First-principles data

| crystal | system | theory | remark | removal energy (at the easiest site found, with any ligands taken from the surface) [eV] |
|---|---|---|---|---|
| initially bare Pt(110), after adsorbing 13.8 Cl per nm² | removal of one surface atom as PtCl4(g), 0.87 nm² cell | rev-vdW-DF2//r²SCAN+rVV10 | not checked against measurements; a rebuilt layer, which a real surface needn't reach; an upper bound | 2.53 |
| HBr adsorbed on clean Ge(100)-p(2×2) with tilted dimers, 3.1 molecules nm⁻² | removal of one surface atom as GeBr2(g), 1.28 nm² surface cell | r²SCAN+rVV10 | not checked against measurements; an upper bound | 4.21 |
| 4H-SiC(0001), with one H on each top Si atom, after adsorbing 3.1 HF per nm² | removal of one surface atom as SiF(g), 0.98 nm² surface cell | RPBE//r²SCAN+rVV10 | not checked against measurements; a rebuilt layer, which a real surface needn't reach; an upper bound; on the hexagonally stacked one of this polytype's two terraces | 7.66 |
| copper (110) surface, bare before adsorption, with 2.8 × 10¹⁴ S atoms/cm² adsorbed | removal of one surface atom as Cu(g), 0.72 nm² surface cell | RPBE//r²SCAN+rVV10 | not checked against measurements; an upper bound | 3.23 |
| fluorinated α-Al2O3(0001), with 15.3 bridging F per nm², after adsorbing 1.5 HF per nm² | removal of one surface atom as AlF3(g), 1.37 nm² cell | r²SCAN+rVV10 | not checked against measurements; a rebuilt layer, which a real surface needn't reach; an upper bound | 3.23 |
| hydroxylated (010) face of beta-Ga2O3, bearing 5.8 terminal and 5.8 bridging OH per square nanometer, onto which 2.9 HCl per square nanometer have been adsorbed | removal of one surface atom as GaCl3(g), 1.37 nm² surface cell | rev-vdW-DF2//r²SCAN+rVV10 | not checked against measurements; an upper bound | 3.13 |
| OH-terminated a-InGaZnO4 (rearranged) after substitution of Br for 5.2 OH per nm² | removal of one surface atom as GaBr3(g), 1.16 nm² surface cell | rev-vdW-DF2//r²SCAN+rVV10 | not checked against measurements; a rebuilt layer, which a real surface needn't reach; an upper bound; one patch of a glass that a learned potential made | 4.05 |
| monolayer MoS2 with F_S substitutions at a density of 8.6 nm⁻² | removal of one surface atom as MoF6(g), 1.40 nm² surface cell | RPBE//r²SCAN+rVV10 | not checked against measurements; a rebuilt layer, which a real surface needn't reach; an upper bound; its electronic state is in doubt | 8.82 |
| initially bare amorphous HfO2, after adsorbing 15.1 HCl per nm² | removal of one surface atom as HfCl4(g), 1.20 nm² cell | RPBE//r²SCAN+rVV10 | not checked against measurements; a rebuilt layer, which a real surface needn't reach; an upper bound; one patch of a glass that a learned potential made | -0.31 |
| Si(110):H (one H per top Si atom) after 4.8 nm⁻² of the H is displaced by Br | removal of one surface atom as SiBr4(g), 1.25 nm² surface cell | HSE06//r²SCAN+rVV10 | not checked against measurements; an upper bound | 5.31 |
| anatase TiO2(001) bearing 4.7 terminal OH groups per nm², after uptake of 1.6 HCl per nm² | removal of one surface atom as H2O(g), 1.28 nm² surface cell | rev-vdW-DF2//r²SCAN+rVV10 | not checked against measurements; an upper bound | 0.78 |
| clean RuAl(110) surface after uptake of 8.0 S atoms/nm² | removal of one surface atom as Ru(g), 1.00 nm² surface cell | r²SCAN+rVV10 | not checked against measurements; an upper bound; r2SCAN+rVV10's magnetism here may be an artefact | 8.47 |